| compound | case | method | remark | result |
|---|---|---|---|---|
| reaction Al(iPr-amd)I2* → Al(iPr-amd)I* + I* on Al-terminated θ-CuAl2(001) | iPr-amd: N,N'-diisopropylacetamidinate | harmonic transition-state theory on RPBE//rev-vdW-DF2 | the reactant is unbound in this method, so this means little | log10 of the forward rate constant in s⁻¹ (200 °C) 12.0; log10 of the forward rate constant in s⁻¹ (300 °C) 12.1; log10 of the forward rate constant in s⁻¹ (400 °C) 12.2 |
| reaction Ni(acac)2* → Ni(acac)* + acac* on Si-terminated NiSi2(111) | acac: acetylacetonate | harmonic transition-state theory on RPBE//rev-vdW-DF2 | no saddle, and the path may rise further; the reactant is unbound in this method, so this means little | log10 of the forward rate constant in s⁻¹ (200 °C) 4.9; log10 of the forward rate constant in s⁻¹ (300 °C) 5.9; log10 of the forward rate constant in s⁻¹ (400 °C) 6.6 |
| the reaction B2* → 2 B* on Rh(211) | - | harmonic transition-state theory on r²SCAN+rVV10//rev-vdW-DF2 | the same calculation in rev-vdW-DF2 missed its lab check on barriers; the slab's lower magnetic state isn't used | log10 of the forward rate constant in s⁻¹ (200 °C) 8.2; log10 of the forward rate constant in s⁻¹ (300 °C) 9.0; log10 of the forward rate constant in s⁻¹ (400 °C) 9.6; log10 of the backward rate constant in s⁻¹ (300 °C, per site at unit coverages) -3.1 |
| breakdown of Mo(CH₃)Cl already adsorbed on molybdenum (321) into MoCl* and CH₃* | - | harmonic transition-state theory on rev-vdW-DF2 | this method missed its lab check on barriers | log10 of the forward rate constant in s⁻¹ (200 °C) 10.7; log10 of the forward rate constant in s⁻¹ (300 °C) 11.1; log10 of the forward rate constant in s⁻¹ (400 °C) 11.4; log10 of the backward rate constant in s⁻¹ (300 °C, per site at unit coverages) 7.4 |